Calculated properties

We ran rev-vdW-DF2 on CH3CH2CH2C* dissociation to CH3CH2CHC* + H* at the (111) surface of rhodium (remark: not checked against measurements) and found that its ΔE_rxn (species adsorbed separately) is 0.04 eV.
We ran r2SCAN ΔSCF on r2SCAN+rVV10 geometries on a surface O atom (bonded to Si, and to C of the adsorbate; 1.1 Å below the adsorbate-free surface's top heavy atom) beside reacted MeCHO (inserted into a surface Si-O bond) on F-terminated amorphous SiO2 (4.1 F nm⁻²) (0.69 nm⁻² coverage) (remark: its lab check passed, but had no case like this; one small patch, and a learned potential made the glass; the surface is metastable, as it has a lower form; other products may be lower) and found that its binding energy E_b of the oxygen 1s level with respect to the vacuum level of the surface without adsorbates (calibrated to one measured line) is 538.52 eV, its O 1s core-level shift with respect to the substrate line is -0.28 eV, its initial-state contribution to the O 1s core-level shift relative to the substrate peak is -0.31 eV and its final-state term of ΔE_B(O 1s) relative to the substrate peak is 0.03 eV.
When molybdenum impurity at the Σ5 (310)[001] symmetric tilt boundary in fcc copper (substitutional (Cu replaced), solute loading 2.47 atoms per nm²) is calculated with LDA + Landauer transport (remark: the same calculation in r2SCAN missed its lab check on pure metals' clean boundaries; what a magnetic solute adds depends strongly on the functional; the functionals differ on the solute's moment; may not be converged; its magnetic state is unsure), the spin-up specific resistance is 1.30 fΩ m² and the spin-down specific resistance is 1.30 fΩ m².
When the (B_Ge + V_Si) complex in zinc-blende SiGe (alloy with ordered site occupancy, spin-only moment 1 μ_B at charge state 0, 2 μ_B at charge state -1) is calculated with DFT (r2SCAN) (remark: the spin is unsure; such energies were too low in their lab check), the vertical transition energy for radiative electron capture, initial charge state 0 is 0.43 eV, the vertical photoionization energy for electron emission from charge state -1 is 0.57 eV, the vertical luminescence energy for valence-band hole capture, initial defect charge -1 is 0.21 eV and the vertical photoionization energy for hole emission from charge state 0 is 0.34 eV.
When CHCHCH adsorbed on Si-terminated TaSi2(10-12) is calculated with RPBE//rev-vdW-DF2 (remark: the same calculation in rev-vdW-DF2 missed its lab check), the ΔE_form (ref. CH4(g) and H2(g)) is 3.32 eV.
We ran r2SCAN with a full core hole on the mean spectrum of 8 random O atoms in amorphous InGaZnO4 of low density (5.53 g/cm³) (defect-free, quenched sample 4, 1 eV broadening, energy scale calibrated to ZnO's measured peak) (remark: such values missed their lab check; a learned potential made the glass) and found that its O K-edge XANES onset energy at σ = 0.25 Mb is 531.90 eV, its O K-edge XAS centroid (528–548 eV) is 538.55 eV, its energy of the 1st of 2 peaks in the oxygen K-edge X-ray absorption spectrum is 533.8 eV and its O K-edge absorption peak energy (2nd of 2 peaks) is 537.0 eV.
We ran r2SCAN+rVV10//rev-vdW-DF2 on the CH3O-covered N-terminated ε-TaN(10-11) surface (A = 1.12 nm²) (remark: not checked against measurements) and found that its adsorbate formation energy, averaged over all adsorbates at 8.9/nm², with respect to CH4(g), H2O(g) and H2(g) is -0.58 eV and its adsorbate formation energy, averaged over all adsorbates at 10.7/nm², with respect to CH4(g), H2O(g) and H2(g) is -0.27 eV.
When the D513 Ni2Al3(11-20) / 4 atomic planes of hcp Ru(0001) / D513 Ni2Al3(11-20) junction (bottom-up layer order, 2:11:2 surface meshes in the common cell, largest strain 3%, in-plane misorientation of close-packed rows 2° between layers 1 and 2 and 2° between layers 2 and 3) is calculated with LAK + Landauer transport (remark: the same calculation in r2SCAN missed its lab check on sharp joins of pure metals; an idealized interface), the area-specific resistance is 3.26 fΩ m², the mean reflection coefficient for electrons is 64.0 % and the conductance per area from the Landauer formula is 0.1962 ×10¹⁵ S/m².
When a Zn atom (neighbours O at 1.92, 1.99, 2.06 and 2.16 Å; nearest metal Ga at 2.88 Å; 2.24 Å from the defect) at an O vacancy (charge +2; the missing O was bonded to 1 Ga and 3 Zn; nearest metals Zn at 2.2 Å, Zn at 2.4 Å, Ga at 2.4 Å, Zn at 2.6 Å and Ga at 3.1 Å) in amorphous multicomponent oxide with In, Ga and Zn cations in a mole ratio of 1:1:4 is calculated with r2SCAN ΔSCF (remark: not checked against measurements; a learned potential made the glass; without the cell's charged background, about 0.2 eV higher per unit of positive charge), the ΔE_B(Zn 2p) with respect to the pristine-film Zn average is 0.70 eV.
We ran rev-vdW-DF2 on r2SCAN+rVV10 geometries on the reaction Sc-O + H2O → Sc-OH + H-O of one molecule with one Sc-O bond in Sc2O3 in non-crystalline form (for one 2.31 Å bond chosen as representative, with 7 O around the Sc under attack and 4 Sc around the leaving O, at 90°, 100° and 132° to the bond) (remark: the same calculation in r2SCAN+rVV10 missed its lab check on reaction energies; a learned potential made the glass; other bonds change too; the search is unsure in glasses with a metal) and found that its ΔE_rxn (vs. free molecule + empty glass, negative = favourable) is 1.41 eV.
When magnesium monoxide (MgO) (space group Fm-3m) (under uniaxial tension along [111], all other stress components relaxed) is calculated with DFT (r2SCAN) (remark: past the first instability in r2SCAN), the ε_trans along [1-10] at ε_axial = +17.5% is -0.6 %, the ε_trans along [1-10] at ε_axial = +20% is -0.4 %, the ε_trans along [1-10] at ε_axial = +22.5% is -0.1 %, the ε_trans along [1-10] at ε_axial = +25% is 0.1 %, the ε_trans along [1-10] at ε_axial = +27.5% is 0.4 % and the ε_trans along [1-10] at ε_axial = +30% is 0.8 %.
We ran r2SCAN+rVV10 on O-adsorbed RuAl(110) (θ = 1.0 O/nm², initially adsorbate-free surface) (cell area 1.00 nm²) (remark: r2SCAN+rVV10's magnetism here may be an artefact) and found that its no. of broken back bonds (whole cell) is 0.0.
When the isolated neutral Mg–W diatomic system (ΔE = E_pair − ΣE_atom, lowest electronic state identified) is calculated with scalar-relativistic Hartree-Fock (remark: not checked against measurements; lacks spin-orbit coupling, which matters here), the potential energy of interaction with the atoms 2.6 Å apart is 0.257 eV.
We ran PBEsol + Boltzmann transport on Al-terminated L12 Al3Sc(100) with one adsorbed C atom per cell (periodic surface cell of 134 Å²) (remark: the same calculation in r2SCAN missed its lab check on pure metals) and found that its non-specularity 1 − p of electron scattering (0 if specular) is 0.552, its (ρ − ρ_bulk)·d per surface of a thick film is 14.69 μΩ cm nm, its σ_d (diffuse scattering, per defect) is 71.2 Å² and its Δ(ρt)/n_d with n_d in nm⁻² (clean surface as reference) is 18.96 μΩ cm nm.
When the gas-phase dissociation MeCHO → CH3CO + H (parent molecule: acetaldehyde) is calculated with CCSD(T)//ωB97X-D3(BJ) (remark: not checked against measurements), the bond dissociation energy at 0 K is 3.78 eV.
When the reaction In(CH3)3(g) + H* → In(CH3)2* + CH4(g) (exchange with a surface group; the molecule's C atom bonds to the surface group's H atom, and the rest of the molecule stays on the surface) at a surface P atom on H-covered GaP(001)-2×2 (one H on each dimer, 1.18 nm² cell) is calculated with r2SCAN+rVV10 (remark: not checked against measurements), the adsorption energy before reaction, E(adsorbed) − E(separated) is -0.95 eV, the overall reaction energy, from separated reactants to separated products is -1.66 eV, the product-complex energy relative to the separated reactants (products adsorbed, not yet desorbed) is -1.85 eV and the E_des (product) is 0.19 eV.